Calculations on Ti$_5$FeSb$_6$ (P$\bar{3}$m1) with LDA, by the generalised Bloch theorem yield a spin-spiral energy gain over the lowest collinear state from the generalized Bloch theorem of 0.0 meV per magnetic atom.

With LDA, by the generalised Bloch theorem, we obtain for L21 Ir$_2$MnGa a spin-spiral energy gain over the lowest collinear state from the generalized Bloch theorem of 0.0 meV per magnetic atom.

With LDA, by the generalised Bloch theorem, we obtain for Y$_2$MnNi$_2$Ge$_5$ (Ibam) a spin-spiral energy gain over the lowest collinear state from the generalized Bloch theorem of 0.0 meV per magnetic atom.

Calculations on WFePt2 (I4/mmm) with LDA, by the generalised Bloch theorem yield a spin-spiral energy gain over the lowest collinear state from the generalized Bloch theorem of 0.0 meV per magnetic atom.